Calculated properties

At the PET-OMat-S (machine-learned potential) level, rhombohedral ZnAlSbTe (space group R3m) (+2% [1-100] uniaxial strain, lateral dimensions fixed) shows a total energy per atom referenced to zero strain of 3.090 meV/atom and a σ_uniaxial (tensile > 0) of 1.601 GPa.
According to MACE-MPA-0 (machine-learned potential), β-PbO2 (space group P4_2/mnm) (+1.5% [100] uniaxial strain, lateral dimensions fixed) has a total energy per atom referenced to zero strain of 1.195 meV/atom and a σ_uniaxial (tensile > 0) of 1.692 GPa.
At the DFT (r2SCAN) level, orthorhombic GaBNP (space group Pmc2_1) (uniaxial [100] strain of -3.6%) shows a total energy per atom referenced to zero strain of 15.88 meV/atom and a σ_uniaxial (tensile > 0) of -12.10 GPa.
According to PET-OMat-S (machine-learned potential), KRbLaYTe4 (space group P2/m) (-1.6% biaxial strain in the (001) plane) has a total energy per atom referenced to zero strain of 3.167 meV/atom and an average in-plane stress (σ_xx + σ_yy)/2 (tensile > 0) of -0.823 GPa.
According to DFT (r2SCAN), rhombohedral Ag3TiF7 (space group R3m) (uniaxial [11-20] strain of -1%) has a total energy per atom referenced to zero strain of 0.200 meV/atom and a σ_uniaxial (tensile > 0) of -0.498 GPa.
At the SevenNet-l3i5 (machine-learned potential) level, rhombohedral KZn2BO3Cl2 (space group R32) ((0001) plane strained biaxially by +1.5%, remaining dimensions unchanged) shows a total energy per atom referenced to zero strain of 3.567 meV/atom and an average in-plane stress (σ_xx + σ_yy)/2 (tensile > 0) of 1.723 GPa.
According to DFT (r2SCAN), rhombohedral Ga7P3As2Sb2 (space group R3m) (sheared by +1.2% between the [11-20] and [0001] axes) has a total energy per atom referenced to zero strain of 0.414 meV/atom and a shear component of the stress tensor of 0.475 GPa.
According to PET-OMat-S (machine-learned potential), BaCaMo4O8 (space group Amm2) (+2.4% uniaxial strain along [001]) (remark: doubtful: it relaxed to a cell whose proportions differ from the given one's by over 8%) has a total energy per atom referenced to zero strain of 3.569 meV/atom and a σ_uniaxial (tensile > 0) of 3.508 GPa.
At the DFT (r2SCAN) level, hexagonal CdS (sheared by +0.75% between the [0001] and [1-100] axes) shows a total energy per atom referenced to zero strain of 0.059 meV/atom and a shear component of the stress tensor of 0.110 GPa.
According to PET-OMAD-S (machine-learned potential), Ta8AlGaGe2 (space group P422) (+1.2% biaxial strain in the (001) plane) has a total energy per atom referenced to zero strain of 4.553 meV/atom and an average in-plane stress (σ_xx + σ_yy)/2 (tensile > 0) of 3.627 GPa.
At the DFT-PBEsol level, Mg2ZnO3 (space group I4/mmm) (+0.8% uniaxial strain along [001]) shows a total energy per atom referenced to zero strain of 0.301 meV/atom and a σ_uniaxial (tensile > 0) of 1.665 GPa.
According to PET-MAD-S 1.6 (machine-learned potential), alpha-GaN (+2% equibiaxial strain in (10-10)) has a total energy per atom referenced to zero strain of 11.00 meV/atom and an average in-plane stress (σ_xx + σ_yy)/2 (tensile > 0) of 7.448 GPa.